First-principles data

Cd3O2S in Cc, Au substituting for Cd (next to 3 O), 1 in 18
functional: r2SCAN
remark: doubtful: a label or description may not fit the structure that was computed
mean distance from the doped site to its 3 nearest neighbours: 2.218 Å